Computed values

1. rhombohedral lead tin telluride PbSnTe₂ (R-3m, no. 166), temperature: 600, bands: hse06: Boltzmann transport at a constant relaxation time (r²SCAN's bands fitted to HSE06's, with spin-orbit coupling) Seebeck coefficient without doping at 600 K 21 μV/K
2. monoclinic As₂Te₃, temperature: 600, bands: hse06: Boltzmann transport at a constant relaxation time (r²SCAN's bands fitted to HSE06's, with spin-orbit coupling) Seebeck coefficient without doping at 600 K -195 μV/K
3. FeSi-type RuSi (P213), temperature: 600: a constant relaxation time in r²SCAN with spin-orbit coupling Seebeck coefficient without doping at 600 K -68 μV/K
4. cubic bismuth rhodium telluride BiRhTe (P2₁3, no. 198), temperature: 600, bands: hse06: Boltzmann transport at a constant relaxation time (r²SCAN's bands fitted to HSE06's, with spin-orbit coupling) Seebeck coefficient without doping at 600 K 185 μV/K
5. rhombohedral Bi₂Te₂Se (R-3m, no. 166), temperature: 600, bands: hse06: Boltzmann transport at a constant relaxation time (r²SCAN's bands fitted to HSE06's, with spin-orbit coupling) Seebeck coefficient without doping at 600 K 85 μV/K
6. rhombohedral PbSb₂Te₄ (R-3m, no. 166), temperature: 600, bands: hse06: Boltzmann transport at a constant relaxation time (r²SCAN's bands fitted to HSE06's, with spin-orbit coupling) Seebeck coefficient without doping at 600 K -13 μV/K
7. BiCuTe2 (P3m1), temperature: 600, bands: hse06: Boltzmann transport at a constant relaxation time (r²SCAN's bands fitted to HSE06's, with spin-orbit coupling) Seebeck coefficient without doping at 600 K 37 μV/K